{"formula": "monoclinic NaOH", "sg": "P2_1/m", "xc": "PBE+D4", "remark": "doubtful", "hole effective mass (harmonic mean over directions) [mₑ]": 1.357}
{"formula": "Ge5Si", "sg": "Imm2", "xc": "GFN1-xTB (tight binding)", "remark": "without LO-TO splitting", "maximum zone-center phonon frequency (no LO-TO splitting) [cm-1]": 312}